Computed values

HISS predicts that V_O + F near the interface of a-Al2O3 on a-SiO2 (d_int = 0.5 Å (in a-SiO2, from interface #1)) (remark: one site in one model; a lower state of another sort isn't counted; includes a wider rearrangement of the stack; not checked against measurements) has a binding energy with respect to atomic F (positive = exothermic binding) at EF = EV of amorphous Al2O3 of 4.02 eV. r2SCAN molecular dynamics predicts that the recoil ejection of Br from the surface of pristine Ge(100) in the p(2×2) buckled-dimer reconstruction after an uptake of 1.6 Br atoms nm⁻² (single trajectory, topmost Br bonded to 1 surface Ge atom and given 3.845 eV of kinetic energy along the outward normal, 1.28 nm² supercell, T = 0 K) has a spin moment inside the atomic spheres of the bromine at 17.36 fs of 0.00 μB, a spin moment inside the atomic spheres of the bromine at 38.43 fs of 0.00 μB, a spin moment inside the atomic spheres of the bromine at 64.27 fs of 0.00 μB, a spin moment inside the atomic spheres of the bromine at 91.04 fs of 0.00 μB and a spin moment inside the atomic spheres of the bromine at 133.04 fs of 0.42 μB. r2SCAN ΔSCF on r2SCAN+rVV10 geometries predicts that a surface Zn atom (bonded to 2 F and O, and to N of the adsorbate; 0.2 Å below the adsorbate-free surface's top heavy atom) beside intact adsorbed aniline on fluorinated wurtzite ZnO(10-10), with 11.9 F per nm² (coverage 0.75 per nm²) (remark: its lab check passed, but had no case like this; the surface is metastable, as it has a lower form; its calibration, in a metal, may not carry over; a bond of the surface opens) has a Zn 2p3/2 binding energy (referenced to the vacuum level of the adsorbate-free surface, calibrated to one measured line) of 1028.64 eV. rev-vdW-DF2 gives CH3-precovered (8.6 nm⁻²), Al-terminated Al3Ta(110) with adsorbed Al(CH3)2 (surface cell area 1.4 nm²) (remark: the surface itself rearranges; the layer rearranges into a lower form than its reference; an adsorbed state may be short-lived; the layer has a lower arrangement that the search missed) an adsorbate net charge from Bader charge analysis of 0.11 e, an adsorption-induced work function change of 0.14 eV and a highest harmonic vibrational frequency of the adsorbate of 3053 1/cm. DFT (PBEsol) gives the band of the O-H stretch of OH bonded to Ga and In (one mode per cell) at the reacting site after the step O-SiH2(NHtBu)* + H2O → O-SiH2(OH)* + tBuNH2 (earlier: SiH2(NHtBu)2 binds at O-H and loses NHtBu as tBuNH2) on OH-terminated amorphous InGaZnO4 (6.9 OH nm⁻²) (cell area 1.2 nm²) (remark: not checked against measurements; one small patch, and a learned potential made the glass; the product may have lower forms) an IR intensity per cell with the field normal to the surface of 16 km/mol. PBEsol on HSE06 geometries predicts that Li on Ga's site next to a vacancy of O in β-Ga2O3 (space group C2/m) (charge +1, spin 1/2, on the Ga site with 4 O at a mean 1.84 Å and the O site with 3 Ga at a mean 1.91 Å, about C1 symmetry, nucleus: O with 3 Ga at 1.86 to 2.01 Å, 2.53 Å from the atom with the most spin) has an isotropic ¹⁷O HFCC of -22.8 MHz, an A_dip(¹⁷O) (A∥ = A_iso + 2A_dip) of -30.6 MHz, a ¹⁷O quadrupolar coupling constant CQ of 2.19 MHz and a ∫(ρ↑ − ρ↓) dV over the atom's Voronoi cell of 0.191 electrons. harmonic transition-state theory on rev-vdW-DF2 gives the surface reaction Ir(CH2CHCH2)(CO)3(ads) + O(ads) → Ir(CO)3(ads) + CH2CH(CH2)O(ads) on Ir(111) bearing 7.4 preadsorbed O per nm² (surface cell area 1.61 nm²) (remark: this method missed its lab check on clean surfaces' barriers; a ligand is bound by another atom than usual; an adsorbed state may be short-lived; the barrier may be far too high, as the path may not begin at the reactant's lowest pose; a lower path, on which other bonds change too, may exist; the barrier may be too low, as DFT didn't follow the whole path; a lower path may have been missed; may be too fast, as any rise to the separated fragments isn't counted) a log₁₀(k1/s⁻¹), forward step, per site with θ = 1 for each adsorbed reactant, T = 200 °C of -15.5, a log₁₀(k1/s⁻¹), forward step, per site with θ = 1 for each adsorbed reactant, T = 300 °C of -10.2 and a log₁₀(k1/s⁻¹), forward step, per site with θ = 1 for each adsorbed reactant, T = 400 °C of -6.5. r2SCAN+rVV10 gives Bi on Se's site in orthorhombic Sb2Se3 (space group Pnma) (on the 4c site with 3 Sb neighbours at a mean 2.87 Å) a Bader charge on Bi for defect charge state q = +1 of 0.40 e and a Bader charge on Bi for defect charge state q = -1 of -0.04 e. hybrid DFT (HSE06) gives a complex of a N dopant on an O site and a La dopant on a Zr site in monoclinic ZrO2 (space group P21/c) (charge +3, spin 1/2, on the O site with 3 Zr at a mean 2.09 Å, about C1 symmetry, nucleus: O with 1 N at 1.36 Å and 3 Zr at 2.30 to 2.36 Å, 1.36 Å from the atom with the most spin) a principal component of A(¹⁷O) with the smallest absolute value of 7.80 MHz, an intermediate-magnitude principal value of the ¹⁷O hyperfine tensor of 10.2 MHz, a principal component of A(¹⁷O) with the largest absolute value of -62.2 MHz and a core contribution to the ¹⁷O Fermi contact term of 17.3 MHz. PBEsol ΔSCF on r2SCAN+rVV10 geometries gives a C atom (in C11H10Co2O5; bonded to O and Co, and to Cu of the surface; C-O 1.17 Å, C-Co 1.84 Å, C-surface Cu 2.05 Å; one of 2 alike) of the adsorbed product of the step CCTBA → CO* + C11H10Co2O5* (CCTBA dissociates at its Co-C bond) on adsorbate-free Cu (111) facet (surface coverage 1.14 nm⁻²) (remark: not checked against measurements; the product may have lower forms) a core-level C 1s binding-energy shift (relative to C bonded to O and Co in gaseous CCTBA, a mean over 6 such atoms, after adding the adsorbate-free surface's work function) of -2.17 eV. HISS gives a Sr monovacancy in tetragonal SrTiO3 (total spin moment of 1 μB in the -1 charge state and 0 μB in the -2 charge state) (remark: one charge is never the lowest (negative U); depends on the cell's size; may include a distortion of the host itself; such values missed their lab check) an effective harmonic phonon energy of the q = -1 potential energy curve in the -1/-2 configuration coordinate diagram of 28 meV, a Franck–Condon shift dFC in charge state -2, from the geometry of charge state -1 of 1.59 eV, a Huang–Rhys factor S for relaxation in charge state -2 from the geometry of charge state -1 of 49, an effective harmonic phonon energy of the q = -2 potential energy curve in the -1/-2 configuration coordinate diagram of 28 meV and a full width at half maximum of the emission band at 0 K for electron capture at charge -1 of 0.56 eV. HSE06-D3(BJ) on r2SCAN+rVV10 geometries predicts that a bilayer of GaSe-type Ga2SSe (S-Ga-Ga-Se from the bottom) on PtSe2 midway between AbC AccA and AbC BaaB stacking (bottom-up stacking notation, uppercase anions, strained into a commensurate 1×1 cell) (remark: not checked against measurements) has a Δφ (electrostatic potential in vacuum, above minus below) of 294.7 mV. r2SCAN+rVV10//rev-vdW-DF2 predicts that the reaction Rh(C2H4)2(acac)* → Rh(CH3C(O)CHC(CH2)O)(C2H4)2* + H* on Rh(111) precovered with 15.9 Si per nm² (1.57 nm² cell, acac: acetylacetonate) (remark: the same calculation in rev-vdW-DF2 missed its lab check on clean surfaces' barriers; the slab's lower magnetic state isn't used; it binds differently on the clean surface; the clean surface's cell may differ in width) has a coverage-induced shift of the transition-state energy from its clean-surface value, both relative to the gas phase of 3.52 eV. hybrid DFT (HSE06) predicts that interstitial O near the interface of amorphous Al2O3 on amorphous In3GaZn2O8 (2.7 Å into the amorphous In3GaZn2O8 from interface 1, bonded to 1 In + 1 O + 1 Zn at charge +1, bonded to 2 Ga + 1 In at charge -2, Fermi level at the VBM of amorphous In3GaZn2O8, against O2 molecules) (remark: one site in one model; the defect moves or rebonds away from this site; not converged with the cell's size; not checked against measurements) has an E^f (q = 0) of 0.95 eV. DFT (r2SCAN) gives an O atom (bonded to 2 In and 2 Zn; 3.08 Å from the defect) at interstitial H (charge -1; as a hydroxyl; nearest metals Zn at 2.3 Å, In at 2.6 Å, In at 2.6 Å, Zn at 2.9 Å and In at 3.0 Å) in amorphous In-Ga-Zn oxide (In:Ga:Zn = 4:1:1) (remark: such values missed their lab check; a learned potential made the glass; it may ionize in a larger cell; metals trap two of the electrons, and in HSE06 such forms are almost never as stable as charge +1) a C_Q(¹⁷O) of -2.98 MHz and a η (EFG) of 0.51. r2SCAN molecular dynamics gives the recoil ejection of S from the surface of monoclinic HfO2(-111):S (3.1 S per nm² in place of O, initially bare) (outward normal impulse on an outermost sulfur atom bound to the surface via 2 hafnium neighbors, recoil energy 7.964 eV, one trajectory in a 1.31 nm² simulation cell at 0 K) a S restoring force (t = 7.99 fs) of 3.80 eV/Å, a S restoring force (t = 17.16 fs) of 3.89 eV/Å, a S restoring force (t = 26.46 fs) of 3.16 eV/Å, a S restoring force (t = 40.28 fs) of 1.41 eV/Å, a S restoring force (t = 56.77 fs) of 0.87 eV/Å and a S restoring force (t = 74.75 fs) of 0.58 eV/Å. rev-vdW-DF2 predicts that the reaction H2* → 2 H* on Ni-terminated δ-Ni2Si(100) (axes b < a < c) precovered with 2.9 PF3 per nm² (surface cell area 1.05 nm²) has a hydrogen–hydrogen distance in the transition structure (bond being broken) of 1.39 Å, a rigid-slab imaginary frequency at the first-order saddle point, given as a positive number of 847 1/cm, a q_ads(TS), net Bader charge of -0.14 e and a zero-point energy correction to the forward activation energy of -0.11 eV. r2SCAN-D4/SMD//B3LYP-D4 gives Si-Si bond cleavage in Si(SiH3)2(OH)-SiH3 (a cluster model of silicon) by OH⁻ in aqueous solution (microsolvated by 2 extra waters, 1 mol/L etchant, associative route) (remark: this method missed its lab check) an activation free energy at 25 °C (largest rise from the reactants or any earlier minimum) of 60.0 kJ mol⁻¹ and a log10 of the per-bond transition state theory rate in s⁻¹ at 25 °C in 1 M etchant of 2.3. DFT (r2SCAN) gives an In atom (with a share of the trapped electrons; neighbours O at 2.12, 2.21 and 2.28 Å; nearest metal In at 3.28 Å; 3.05 Å from the defect) at an O vacancy holding one H (charge -1; as H on metal; the missing O was bonded to 2 In and 1 Ga; nearest metals Ga at 1.9 Å, In at 2.2 Å, In at 2.3 Å, In at 3.0 Å and In at 3.6 Å) in amorphous In-Ga mixed oxide with a molar In-to-Ga ratio of 2:1 (remark: not checked against measurements; a learned potential made the glass; it may ionize in a larger cell; metals trap two of the electrons, and in HSE06 such forms are almost never as stable as charge +1; includes a lasting rearrangement of the glass; without the cell's charged background, about 0.2 eV higher per unit of positive charge; with the core hole its sign may differ) an In 1s BE shift (initial state only) vs. mean In BE of the defect-free film of 0.12 eV and an initial-state ΔBE(In 1s) vs. the same atom without the defect of 0.08 eV. rev-vdW-DF2//r2SCAN+rVV10 gives the etch step F2(g) → 2 F (each on 1 Si) (F2 breaking its F-F bond) on 2×2 Si(111) (adatoms plus rest atoms), clean (1.54 nm² surface cell) (remark: not checked against measurements) a product energy with respect to the separated reactants of -9.06 eV. ωB97X-D3(BJ) predicts that the gas-phase oxygen transfer Rh(hfac)(CO)2 + N2O → RhO(hfac)(CO)2 + N2 (hfac: hexafluoroacetylacetonate) (remark: a species has a lower, rearranged form) has an entropy of reaction at 298 K and 1 bar of 35.7 J/(mol K) and a zero-point vibrational energy contribution to the heat of reaction of -16.0 kJ mol⁻¹. ωB97M-V/C-PCM//B3LYP-D4 predicts that the Si(NH2)(OH)2-OSiH3 + H2F3⁻ reaction in water (Si–O cleavage, silicon oxynitride cluster model) (microsolvated by 3 extra waters, 1 mol/L etchant, associative route) (remark: this method missed its lab check; probably overstates the barrier, as another protonated group would leave first) has an activation free energy at 25 °C (largest rise from the reactants or any earlier minimum) of 41.6 kJ mol⁻¹ and a log10 of the per-bond transition state theory rate in s⁻¹ at 25 °C in 1 M etchant of 5.5. hybrid DFT (HSE06) gives an O vacancy with added F near the interface of SiO2 on the polar faces of 4H-SiC (depth 3.1 Å in a-SiO2 from interface 1, on Si-face 4H-SiC (0001)) (remark: one site in one model; shallow levels aren't counted) a stable charge state in the p-type limit (EF at the top of the 4H-SiC valence band) of 1 e and a q(EF = EC), 4H-SiC of -1 e. BEEF-vdW on rev-vdW-DF2 geometries gives an ordered monolayer of the carboxylic acid C12H25NO2 (R-COOH → RCOO* + ½ H2, R = 11-aminoundecyl) on W(110) (clean surface) (packing density 3.54 molecules/nm², 1 per supercell) (remark: not checked against measurements; a carboxylate has bent over, and binds through its carbon too) an average reaction energy per adsorbate (uncoated surface and gas as reference, negative = favourable) of -2.47 eV. r2SCAN+rVV10 predicts that Pt/Ru(0001) (single adatom, 3% biaxial compression) has a minimum adatom–Ru distance at the TS of the lowest-barrier hop of 2.48 Å, an elevation above the unadsorbed surface's outermost atom at the activated state of the easiest hop of 2.07 Å, a Bader partial charge at the lowest-barrier hop's transition state of -0.37 e and an abs(μ_spin) on the adatom (Hirshfeld, easiest-hop saddle) of 0.00 μB. DFT (r2SCAN) gives an O atom (bonded to 1 In, 1 Ga and 1 Zn; 2.90 Å from the defect) at an O vacancy holding one H (charge +1; as H on metal; the missing O was bonded to 1 Ga and 3 Zn; nearest metals Zn at 1.7 Å, Zn at 2.1 Å, Ga at 2.7 Å, Zn at 2.7 Å and Ga at 3.5 Å) in In-Ga-Zn oxide (amorphous, 1:3:6 metal atomic ratio) (remark: not checked against measurements; a learned potential made the glass; without the cell's charged background, about 0.2 eV higher per unit of positive charge; with the core hole its sign may differ) an O 1s BE shift (initial state only) vs. mean O BE of the defect-free film of 0.02 eV and an initial-state ΔBE(O 1s) vs. the same atom without the defect of 0.26 eV. HISS gives interstitial O near the interface of amorphous La2O3 on amorphous SiO2 (3.2 Å into the amorphous La2O3 from interface 1, bonded to 4 La + 1 O at charge +2, bonded to 4 La at charge -2) (remark: one site in one model; shallow levels aren't counted; includes a wider rearrangement of the stack; the defect moves or rebonds away from this site; its depth differs with its charge) a q(EF = E_VBM), a-La2O3 of 2 e and a stable charge state at the CBM of amorphous La2O3 of -2 e. hybrid DFT (HSE06) gives tetragonal Hf0.5Zr0.5O2:Al,P (P42/nmc, 6.25% Al and 6.25% P relative to all cations) (stress-free, Hf14Zr14Al2P2O64 SQS supercell, one configuration) (remark: not checked against measurements; the tetragonal cell is distorted, and is tetragonal only on average) a mean electronic dielectric constant of 4.36. DFT (r2SCAN) gives an O atom (bonded to 1 In and 3 Zn; 2.84 Å from the defect) at an O vacancy (charge 0; the missing O was bonded to 1 In and 3 Zn; nearest metals Zn at 1.5 Å, In at 1.9 Å, Zn at 2.3 Å, Zn at 2.5 Å and Zn at 3.7 Å) in amorphous In-Ga-Zn oxide (In:Ga:Zn = 2:1:2) (remark: such values missed their lab check; a learned potential made the glass) a C_Q(¹⁷O) of 4.78 MHz and a η (EFG) of 0.53. HISS gives a complex of a Zr dopant on a Si site and a S dopant on an O site in quartz (SiO2) (space group P3221) (total magnetic moment 1 μB for q = +3 and 0 μB for q = +2, metastable configuration at q = +3) (remark: it has rearranged away from the named sites; an unsure charge correction; this method missed its lab check) a (3+/2+) level relative to the valence band maximum of 0.50 eV and a (3+/2+) level's depth below the conduction band minimum of 8.47 eV. r2SCAN+rVV10 predicts that a neutral B atom on Al's site in H-covered AlN(0001) with a 2×2 N-adatom reconstruction (1.00 nm² surface cell) has a mean length of the B atom's bonds to the host (in the top atomic layer (a covered site)) of 1.64 Å and a mean B-host bond length, fifth atomic layer of 1.67 Å. r2SCAN+rVV10 predicts that the band of the wag of CH2 bonded to two C (mixed with the C-C stretch of CH2 bonded to two C; C-C stretch of CH bonded to two C and Ru; the lower in wavenumber of 2 such; one mode per cell) at the reacting site after the step Ru(chd)(CO)3 → Ru(chd)(CO)2* + CO (chd = 1,3-cyclohexadiene) on β-Si3N4(0001) with 6.0 NH2 and 6.0 NH per nm² (1.5 nm² cell) (remark: the product may have lower forms) has a relative weight of the specified vibration in the band of 39 %.